Simulation summary

| compound | symmetry | case | functional | remark | average electron effective mass [m0] |
|---|---|---|---|---|---|
| strontium hafnium lead oxide (Sr2HfPbO6) | I4/m, #87 | - | DFT-PBEsol | - | 0.40 |
| scandium copper aluminum oxide (ScCu2AlO4) | C2/m, #12 | +1.5% biaxial strain in the (001) plane | DFT-PBEsol | - | 0.63 |
| La3Ti2N3O4 | I-4m2 | -2% uniaxial strain along [110] | DFT-PBE | - | 0.46 |
| half-Heusler ScNiSb | F-43m | - | DFT-PBE | doubtful: the gap is so narrow that the bands may be inverted | 0.82 |
| Hf3Si3N8 | P-6, #174 | - | DFT-PBE | - | 0.44 |
| potassium gold arsenide (K5AuAs2) | P6_3/mmc, #194 | +1.6% biaxial strain in the (10-10) plane, other dimensions held | DFT-PBEsol | doubtful: the gap is so narrow that the bands may be inverted | 0.22 |
| ordered Ge1.5Si1.5N4 | Cc, #9 | +0.75% biaxial strain in the (001) plane | DFT-r2SCAN | - | 0.36 |
| gallium yttrium nitride (Ga5YN6) | P3m1, #156 | - | DFT-PBEsol | - | 0.16 |